Simulation summary

formula & space group & system & theory & a-axis length [Å] & b [Å] & lattice parameter c [Å] & mean dopant–neighbour distance over the 9 closest atoms [Å] & volume change per atom [%] \\
\hline
Ir$_{2}$Si$_{2}$TaZr & P2$_{1}$/m, monoclinic & Si-site Al (Al$_{\mathrm{Si}}$) (9-fold site), sublattice concentration 1/8 & r2SCAN & 6.492 & 3.891 & 7.334 & 2.645 & 0.784 \\